## manganese at the (11-21)[1-100] symmetric tilt grain boundary in hcp ruthenium, one solute atom per 0.84 nm²
r²SCAN results
remark: not checked against measurements; the host has moments that may be an artifact
ΔE_seg,FS from substitutional bulk Ru, minimum-energy site on either fracture surface, negative if bound: -1.19 eV